First-principles data

DFT (PBEsol) predicts that LuScAu2Ge2 (P3m1) has a resistivity at 300 K of 72.2 μΩ cm.

DD-r²SCANH with spin-orbit coupling gives CrVO4-type indium phosphate an excess of the least direct gap over the band gap by DD-r2SCANH of 0.32 eV.